{"formula": "In4SbSe3", "sg": "I4/mmm", "xc": "r2SCAN+rVV10", "avg. Bader charge (In) [e]": 0.81, "avg. Bader charge (Sb) [e]": -0.47, "avg. Bader charge (Se) [e]": -0.92}